First-principles data

| compound | symmetry | method | remark | top zone-centre optical mode [cm-1] |
|---|---|---|---|---|
| La$_{2}$CoCuO$_{6}$ | No. 148 | SevenNet-l3i5 (machine-learned potential) | without LO-TO splitting | 480 |
| La$_{2}$CrGa$_{6}$ | No. 225 | PET-OMat-S (machine-learned potential) | not the ground state; without LO-TO splitting | 223 |
| Au$_{5}$Cu$_{4}$ | No. 139 | EAM (force field) | doubtful: it relaxed to a cell whose proportions differ from the given one's by over 8%; without LO-TO splitting | 170 |
| Ru$_{3}$CuAl$_{8}$ | No. 71 | DFT (PBEsol) | without LO-TO splitting | 437 |
| NbMoSi | No. 189 | DFT (PBEsol) | without LO-TO splitting | 466 |
| Nb$_{2}$WS$_{5}$Se | No. 8 | rVV10 | without LO-TO splitting | 370 |
| La$_{5}$Ag$_{3}$ | No. 123 | DFT (PBEsol) | without LO-TO splitting | 106 |
| SrMg$_{2}$H$_{6}$ | No. 162 | PET-OMat-S+D3(BJ) (machine-learned potential) | without LO-TO splitting | 1345 |